| Crystal | Case | Method | Remark | Average number of bonds between adsorbate and surface, Nb [per molecule] | Molecule–substrate bond length d(O–Cu) [angstrom] |
|---|---|---|---|---|---|
| pristine (111) face of Cu2O | ordered monolayer of the carboxylic acid C7H6O2 (R-COOH → RCOO* + H*, R = phenyl, H* on a surface anion), 3.23 molecules per nm², 1 per cell | rev-vdW-DF2 | a non-stoichiometric surface may be more stable; protons moved, so the layer isn't quite the equation's product; includes a rearrangement of the surface | 1 | 1.86 |